Zn2SiGeP4 [I-4], neutral Zn vacancy (site 2 of 2), 40-atom cell, from the pure elements by HSE06 (remark: doubtful: it includes the strain energy of another functional's geometry) → formation energy 4.03 eV
CsRbY2Se4 [P-6m2], neutral Se vacancy (site 2 of 2), 32-atom cell, from the pure elements by MACE-MPA-0 (machine-learned potential) → formation energy 4.08 eV
CdNa2GeO4 [No. 82], neutral antisite Ge on the Na sublattice (site 1 of 2), 40-atom cell, chemical potentials of the pure elements by PBEsol → formation energy 3.14 eV
AlB5P4As2 [No. 156], neutral vacant B site (site 3 of 5), 36-atom cell, chemical potentials of the pure elements by SCAN (remark: doubtful: it includes the strain energy of another functional's geometry) → formation energy 3.53 eV